We ran PET-OMat-S (machine-learned potential) on ZrCrN (space group P4/nmm) and found that its min. optical phonon freq. at Γ (imag. as negative) is 119.0 cm^-1.
We ran HISS on D019 Mn3Ge (remark: doubtful) and found that its min. optical phonon freq. at Γ (imag. as negative) is 84.28 cm^-1.
When Li2Ga2Se3Te (space group C2) is calculated with r²SCAN, the min. optical phonon freq. at Γ (imag. as negative) is 67.51 cm^-1.
We ran r²SCAN on SnBe2GeAs4 (space group I-4, No. 82) (under biaxial strain of +2% in the (001) plane, other dimensions fixed) and found that its min. optical phonon freq. at Γ (imag. as negative) is 94.63 cm^-1.
We ran r²SCAN on Rh4TiHf3As4 (space group P-43m, No. 215) and found that its min. optical phonon freq. at Γ (imag. as negative) is 113.7 cm^-1.
When ZnAu2GeSe4 (space group I-42m, No. 121) is calculated with PBEsol, the min. optical phonon freq. at Γ (imag. as negative) is -26.18 cm^-1.
We ran MACE-MPA-0 (machine-learned potential) on Al5PdY (space group P4/mmm, No. 123) and found that its min. optical phonon freq. at Γ (imag. as negative) is 126.3 cm^-1.
We ran PBEsol on MgCu2GeSe4 (space group I-4, No. 82) and found that its min. optical phonon freq. at Γ (imag. as negative) is 56.30 cm^-1.